First-principles data

Compound & Symmetry & Case & Method & Remark & Result \\
\hline
L10 AuCu & - & substitutional Co on the Cu site, 1 in 16 & r2SCAN & doubtful & spin polarization P close to the Fermi level -13.62 % \\
YbNi$_{4}$Cd & F$\bar{4}$3m & substitutional Fe on the Ni site, 1 in 16 & PBEsol & - & spin polarization P close to the Fermi level -24.86 %; highest spin magnetic moment among all atomic sites 2.515 μ_B \\
Ti$_{4}$Ir$_{2}$Co$_{4}$NiPtAl$_{4}$ & I$\bar{4}$2m & - & N12 & - & spin polarization P close to the Fermi level 12.12 %; highest spin magnetic moment among all atomic sites 0.781 μ_B; enthalpy of mixing ΔH$_{mix}$ from the P$\bar{4}$m2 end members Ti$_{2}$IrCo$_{2}$PtAl$_{2}$ and Ti$_{2}$IrCo$_{2}$NiAl$_{2}$ 1.338 meV atom⁻¹ \\
Cu3Au-type MnPt$_{3}$ & - & substitutional Bi on the Mn site, 1 in 8 & rMS-RPBEl & - & spin polarization P close to the Fermi level 23.02 %; net spin magnetic moment per cell 30.73 μ_B; highest spin magnetic moment among all atomic sites 3.982 μ_B \\
Fe$_{2}$Pd$_{3}$Au(110) & P4/mmm & 7.7 Å film & r2SCAN & doubtful & spin polarization P close to the Fermi level -51.31 % \\
YMn2PN & Cmcm & (100) surface, 3.6 Å film & LDA & - & spin polarization P close to the Fermi level -39.65 %; highest spin magnetic moment among all atomic sites 4.136 μ_B \\
Ru5Si3 & Pbam & Fe substituting for Ru (next to 7 Ru and 6 Si), 1 in 20 & AM05 & - & spin polarization P close to the Fermi level -7.74 %; net spin magnetic moment per cell 2.905 μ_B; highest spin magnetic moment among all atomic sites 2.301 μ_B \\
Sc6IrCo5 & Cmmm & (010) surface, 13.1 Å film & r2SCAN+rVV10 & doubtful & spin polarization P close to the Fermi level -15.59 % \\
Mg$_{7}$TiH$_{16}$ & Fm$\bar{3}$m & neutral Ti on the Mg site (site 2 of 2), 24-atom cell & PBEsol & doubtful & spin polarization P close to the Fermi level 5.14 % \\
PtAu$_{3}$ & P$\bar{6}$m2 & substitutional Co on the Pt site, 1 in 9 & PBEsol & - & spin polarization P close to the Fermi level -14.50 %; net spin magnetic moment per cell 1.565 μ_B; highest spin magnetic moment among all atomic sites 1.886 μ_B \\
V$_{2}$Sn$_{3}$Te$_{10}$ & C2/m & - & LDA & doubtful: the smearing may have much effect on the result & spin polarization P close to the Fermi level 5.41 %; highest spin magnetic moment among all atomic sites 0.245 μ_B \\
Mn$_{3}$Ni$_{2}$(110) & P4/mmm & 7.8 Å film & HSE06 & doubtful & spin polarization P close to the Fermi level -13.49 % \\